Computed values

TiN(100) (bare) versus OH-terminated a-SiO2 at 4.1 per nm², initial uptake of trihydrido(trimethylamine)aluminium with no inhibitor, precursor partial pressure 10 Pa / transition-state theory on rev-vdW-DF2//r²SCAN+rVV10 (no better than guessing on published processes) (remark: this method missed its lab check on sticking probabilities; first steps on ideal surfaces, not a film's selectivity; one patch of a glass that a learned potential made; the slab has a lower form; this approach missed its lab check on selectivity; uptake on TiN(100) may be too high) / orders of magnitude in uptake-rate ratio, TiN(100) over SiO2, at 150 °C: 0.0 / orders of magnitude in uptake-rate ratio, TiN(100) over SiO2, at 250 °C: -0.1